Formula	Symmetry	Functional	Result
Sc6Ru5Cu	Immm	r2SCAN meta-GGA	mean Bader atomic volume of scandium 10.2 Å3; mean Bader atomic volume of ruthenium 23.2 Å3; mean Bader atomic volume of copper 19.0 Å3
Zr3Ir	I-42m	r2SCAN meta-GGA	mean Bader atomic volume of zirconium 17.9 Å3; mean Bader atomic volume of iridium 29.5 Å3
Sc8P3Te3S	R-3m	r2SCAN meta-GGA	mean Bader atomic volume of scandium 13.3 Å3; mean Bader atomic volume of phosphorus 30.2 Å3; mean Bader atomic volume of tellurium 37.7 Å3; mean Bader atomic volume of sulfur 25.9 Å3
Rh3CuAl4	Pmmm	r2SCAN meta-GGA	mean Bader atomic volume of rhodium 22.2 Å3; mean Bader atomic volume of copper 16.5 Å3; mean Bader atomic volume of aluminum 5.6 Å3
La2Ir5Ge3	Ibam	r2SCAN meta-GGA	mean Bader atomic volume of lanthanum 20.0 Å3; mean Bader atomic volume of iridium 20.9 Å3; mean Bader atomic volume of germanium 14.4 Å3
KZnInF6	P-31c	r2SCAN meta-GGA	mean Bader atomic volume of potassium 20.8 Å3; mean Bader atomic volume of zinc 8.7 Å3; mean Bader atomic volume of indium 11.4 Å3; mean Bader atomic volume of fluorine 16.8 Å3
RhSbF6	Fm-3m	r2SCAN meta-GGA	mean Bader atomic volume of rhodium 12.5 Å3; mean Bader atomic volume of antimony 14.4 Å3; mean Bader atomic volume of fluorine 16.0 Å3
Mn2(SO4)3	R-3	r2SCAN+U	mean Bader atomic volume of manganese 8.4 Å3; mean Bader atomic volume of sulfur 3.5 Å3; mean Bader atomic volume of oxygen 15.1 Å3
Na3La2HoSe6	C2/m	r2SCAN+rVV10	mean Bader atomic volume of sodium 9.8 Å3; mean Bader atomic volume of lanthanum 21.8 Å3; mean Bader atomic volume of holmium 16.2 Å3; mean Bader atomic volume of selenium 39.1 Å3
Y3Os4Si12	Cmce	r2SCAN meta-GGA	mean Bader atomic volume of yttrium 14.2 Å3; mean Bader atomic volume of osmium 21.8 Å3; mean Bader atomic volume of silicon 14.7 Å3
La2Pd3AgSn4	P-4m2	r2SCAN meta-GGA	mean Bader atomic volume of lanthanum 23.9 Å3; mean Bader atomic volume of palladium 23.0 Å3; mean Bader atomic volume of silver 21.4 Å3; mean Bader atomic volume of tin 23.2 Å3
BaPbHgCl6	P-31c	r2SCAN+rVV10	mean Bader atomic volume of barium 28.4 Å3; mean Bader atomic volume of lead 24.2 Å3; mean Bader atomic volume of mercury 19.6 Å3; mean Bader atomic volume of chlorine 34.7 Å3
Nd6Pd13Zn4	Im-3m	r2SCAN meta-GGA	mean Bader atomic volume of neodymium 19.4 Å3; mean Bader atomic volume of palladium 20.4 Å3; mean Bader atomic volume of zinc 15.6 Å3
RbNa2LaBr6	R3	r2SCAN+rVV10	mean Bader atomic volume of rubidium 29.2 Å3; mean Bader atomic volume of sodium 9.6 Å3; mean Bader atomic volume of lanthanum 22.4 Å3; mean Bader atomic volume of bromine 44.1 Å3
Gd2MnCrO6	P2_1/c	r2SCAN+U	mean Bader atomic volume of gadolinium 13.8 Å3; mean Bader atomic volume of chromium 7.5 Å3; mean Bader atomic volume of manganese 7.6 Å3; mean Bader atomic volume of oxygen 11.9 Å3
monoclinic InSe	-	r2SCAN+rVV10	mean Bader atomic volume of indium 22.7 Å3; mean Bader atomic volume of selenium 30.6 Å3